| Crystal | Symmetry | Case | Method | Remark | Result |
|---|---|---|---|---|---|
| m-hafnium oxide | - | Co interstitial defect, μ_tot(q = +1) = 2 μB, μ_tot(q = 0) = 1 μB, q = 0 in a metastable atomic configuration | r²SCAN | such values missed their lab check | relaxation energy (charge +1, from the geometry of charge 0) 0.96 eV; Huang Rhys factor (charge +1, from the geometry of charge 0) 41; effective phonon energy (charge +1, along the +1/0 configuration coordinate) 18 meV; relaxation energy (charge 0, from the geometry of charge +1) 0.97 eV; Huang Rhys factor (charge 0, from the geometry of charge +1) 37; effective phonon energy (charge 0, along the +1/0 configuration coordinate) 21 meV |
| β-Si3N4 | P63/m | Hg on Si's site, net spin 2 μB at charge 0 and 1 μB at charge -1 | HISS | such values missed their lab check | relaxation energy (charge 0, from the geometry of charge -1) 0.68 eV; Huang Rhys factor (charge 0, from the geometry of charge -1) 25; effective phonon energy (charge 0, along the 0/-1 configuration coordinate) 20 meV; relaxation energy (charge -1, from the geometry of charge 0) 0.83 eV; Huang Rhys factor (charge -1, from the geometry of charge 0) 28; effective phonon energy (charge -1, along the 0/-1 configuration coordinate) 24 meV |